1. tetragonal BiCoS3 in P4mm, No. 99, +2% uniaxial strain along [001], other dimensions held: DFT (PBEsol) N(E) within ~0.2 eV of E_F 0.773 states/eV per atom, strain energy 1.842 meV atom⁻¹, σ_uniaxial (tensile > 0) 1.687 GPa
2. cubic CuWMoAl in F-43m, No. 216: DFT (r2SCAN) N(E) within ~0.2 eV of E_F 0.490 states/eV per atom, avg. Fermi velocity v_F 5.555 10⁵ m/s
3. orthorhombic Zr2NbN3 in Immm, No. 71, +2.4% biaxial strain in the (001) plane: DFT (PBE) mean atomic volume 12.0 Å^3/atom
4. Ba3SO6, sheet: DFT (PBEsol) electron affinity 1.35 eV